Calculated properties

| crystal | symmetry | functional | effective density of valence states at 300 K [per cm³] | distance to the next valence band of its spin [eV] | distance to the valence top of the other spin [eV] |
|---|---|---|---|---|---|
| yttrium cobalt oxide Y2Co2O7 | R-3 | r²SCAN+U | 2.6e+20 | 0.02 | 0.04 |
| CsBa2VCl8 | P2/m | r²SCAN+U+rVV10 | 2.9e+20 | 0.01 | 0.17 |
| K3GdCl6 | P21/c | r²SCAN+rVV10 | 2.4e+20 | 0.00 | 0.07 |
| gadolinium lutetium oxide Gd3Lu13O24 | C2 | r²SCAN | 1.8e+20 | 0.00 | 0.04 |